amorphous oxide with a metal composition of In:Ga:Zn = 1:1:2, Zn atom (bonded to 4 O; 2.61 Å from the defect) at an O vacancy (charge 0; the missing O was bonded to 1 In, 1 Ga and 2 Zn; nearest metals Zn at 1.8 Å, Ga at 2.1 Å, In at 2.5 Å, Zn at 2.6 Å and Zn at 2.9 Å); r2SCAN meta-GGA (remark: such values missed their lab check; a learned potential made the glass); QCC C_Q for Zn-67 40.9 MHz; EFG asymmetry parameter η 0.63
free pair of neutral iridium and gold atoms, lowest electronic state identified; scalar-relativistic r²SCAN; energy spacing of the two most stable electronic configurations identified at an interatomic distance of 0.7 Å 0.25 eV; energy spacing of the two most stable electronic configurations identified at an interatomic distance of 0.8 Å 0.41 eV; energy spacing of the two most stable electronic configurations identified at an interatomic distance of 1 Å 0.55 eV; energy spacing of the two most stable electronic configurations identified at an interatomic distance of 1.3 Å 0.73 eV; energy spacing of the two most stable electronic configurations identified at an interatomic distance of 1.4 Å 0.90 eV; energy spacing of the two most stable electronic configurations identified at an interatomic distance of 1.5 Å 0.85 eV
amorphous SiO2 with 4.1 OH per nm², (cyclopentadienyl)trimethoxohafnium adsorbed on a full inhibitor layer of bis(dimethylamino)dimethylsilane (bound by SiMe2(NMe2)2 + H* → SiC4H12N* + C2H7N; 2.1 per nm²), 1.45 nm² cell; optB88-vdW//r²SCAN+rVV10 (remark: not checked against measurements; one patch of a glass that a learned potential made; the slab has a lower form); adsorption energy of the intact molecule, negative when bound -1.04 eV
amorphous In-Zn-O with In:Zn = 5:1, In atom (neighbours O at 2.05, 2.09, 2.15, 2.22 and 2.23 Å; nearest metal In at 3.13 Å; 3.96 Å from the defect) at an O vacancy (charge +1; the missing O was bonded to 2 In and 1 Zn; nearest metals In at 1.6 Å, Zn at 2.1 Å, In at 2.5 Å, In at 2.6 Å and Zn at 2.7 Å); LAK on r²SCAN geometries (remark: a learned potential made the glass; it may ionize in a larger cell; this form is never the stable one in HSE06); s-projected atomic spin population (PAW sphere) 0.003 electrons; p component of the local spin magnetization in the PAW sphere 0.001 electrons; on-site d spin population (PAW sphere) 0.001 electrons